| formula | symmetry | system | measured | theory | remark | result |
|---|---|---|---|---|---|---|
| olivine magnesium orthosilicate | - | under uniaxial strain of +1.5% in the [100] direction | - | GGA-PBE | - | conduction-band effective mass 0.40 m₀ |
| corundum-type indium oxide | - | sheared by +4.5% between the [1-100] and [0001] axes | unstrained In2O3 (Ia-3): electron mass 0.3 m_e (density-of-states) | GGA-PBEsol | - | conduction-band effective mass 0.15 m₀ |
| tetragonal IrCuAl2 | P4/mmm | external pressure of 4 GPa | - | GGA-PBEsol | - | lowest Γ-point phonon frequency excluding acoustic modes (imaginary reported as negative) 129.1 cm^-1 |
| hexagonal ordered W0.8Mo0.2N | P-6m2 | under uniaxial strain of +1% in the [0001] direction | - | GGA-PBEsol | - | atomic volume 10.1 Å³/atom |
| tetragonal NaLaAsI | P4/mmm | - | - | GGA-PBE | - | bulk modulus B_0 38 GPa |
| SrSn2 | P6/mmm | - | - | PET-MAD-S 1.6 (machine-learned potential) | - | lowest Γ-point phonon frequency excluding acoustic modes (imaginary reported as negative) 47.63 cm^-1 |
| Li3Ti2Ir3B | R3m | - | - | PET-OMat-S (machine-learned potential) | - | single-crystal elastic constant C44 32.39 GPa |
| tetragonal MoOS | P4/nmm | - | - | r²SCAN+D3(BJ)-ATM+SOC | - | atomic volume 13.9 Å³/atom |
| monoclinic SnCSi | C2/m | - | - | PET-OMat-S (machine-learned potential) | - | G_VRH 67.31 GPa; Hill-averaged Young's modulus 166.0 GPa |
| orthorhombic InAl5P2As4 | Pmm2 | - | - | GGA-PBEsol | - | formation energy from the elements -0.42 eV atom⁻¹ |
| tetragonal SrAl2ZrO6 | P4/mmm | at the lattice parameters of BaAl2ZrO6 | - | GGA-PBEsol | - | ⟨d_NN⟩ 2.000 Å; Sr-site bond length averaged over the 12 nearest neighbours 2.757 Å |
| rhombohedral Mn2Te3 | R-3 | - | - | LDA (VWN) | - | net spin moment 0.00 μB per atom |
| 39R-silicon carbide | R3m | - | SiC (phase not stated): formation enthalpy -65.3 kJ/mol (298 K, marked uncertain) | vdW-DF-cx | doubtful: it includes the strain energy of another functional's geometry | formation energy from the elements -0.25 eV atom⁻¹ |
| monoclinic LiNbS3 | C2/m | - | - | GGA-PBE | - | atomic volume 20.1 Å³/atom |
| cubic KMnH3 | Pm-3m | at the lattice parameters of RbMnH3 | - | r²SCAN | - | net spin moment 0.00 μB per atom |
| ScMn4Ni5Sn5 | R3m | - | - | GGA-PBE | - | lattice parameter along the a axis 4.200 Å; c-axis length 51.42 Å |
| LaSi2NbO8 | I-4m2 | +0.8% biaxial strain in the (100) plane | - | GGA-PBE | doubtful: the k-points may have missed a band edge, or a crossing of bands | conduction-band effective mass 3.65 m₀ |
| rhombohedral lithium aluminum telluride | R3m | - | - | GGA-PBE | - | hole effective mass (harmonic mean over directions) 0.499 m₀ |
| monoclinic Ta3VN4O4 | Cm | under uniaxial strain of -3% in the [010] direction | - | r²SCAN | - | longest Ta bond length in the first coordination shell 2.290 Å; mean transverse normal strain 0.911 % |
| trigonal Ti3CN2 | P-3m1 | - | - | PET-OMAD-S (machine-learned potential) | - | lowest Γ-point phonon frequency excluding acoustic modes (imaginary reported as negative) 190.0 cm^-1 |
| tetragonal Li2InSb | P4/mmm | under biaxial strain of +2.4% in the (001) plane, other dimensions fixed | - | LDA | - | calculated E_gap 0.00 eV |
| monoclinic ZrSnS4 | P2/m | under uniaxial strain of +2% in the [001] direction | - | PBE+D3(BJ) | - | lattice parameter along the a axis 5.682 Å; cell length b 3.630 Å; c-axis length 6.539 Å; density 4.165 g/cm³; ⟨d_NN⟩ 2.556 Å; smallest first-neighbour distance of sulfur 2.553 Å |
| tetragonal Ti5MnSb2 | I4/mcm | - | - | GGA-PBE | - | atomic volume 17.7 Å³/atom |
| CuAu-type In0.5Ga0.5As | - | - | - | PET-OMAD-S+D3(BJ) (machine-learned potential) | - | lowest Γ-point phonon frequency excluding acoustic modes (imaginary reported as negative) 47.27 cm^-1 |